Computed values

bond-breaking step CH3CH2I* → C2H5* + iodine adatom on ruthenium (0001) with a preadsorbed CH2CHCH2 density of 2.9 nm⁻², periodic surface cell of 1.02 square nanometres by rev-vdW-DF2 (remark: this method missed its lab check on clean surfaces' barriers; the program warned about an electronic state; any barrier to entering the layer is left out) => TS energy vs. gas-phase reactant -0.93 eV